First-principles data

Q: What does DFT-r2SCAN give for BiMgS4Si (P4/nnc)?
A: The volumetric mass density is 3.57 g/cm³, the energy above the lowest-energy combination of other phases is 70 meV atom⁻¹ and the cohesion energy is 3.78 eV atom⁻¹.

Q: What does rev-vdW-DF2 give for lead carbonate (PbCO3) (R32)?
A: The volumetric mass density is 5.89 g/cm³ and the energy above the lowest-energy combination of other phases is 41 meV atom⁻¹.
Experiment gives PbCO3 (cerussite, Pnma) a density of 6.55 g/cm³.

Task: estimate the DFT-PBEsol result for BPbSc2 (P63/mmc).
Answer: volumetric mass density 6.50 g/cm³, energy above the lowest-energy combination of other phases 363 meV atom⁻¹ and total DOS at the Fermi energy 0.84 per eV per atom

Q: What does DFT-r2SCAN give for scheelite zirconium germanate?
A: The volumetric mass density is 6.02 g/cm³, the energy above the lowest-energy combination of other phases is -15 meV atom⁻¹ and the cohesion energy is 6.29 eV atom⁻¹.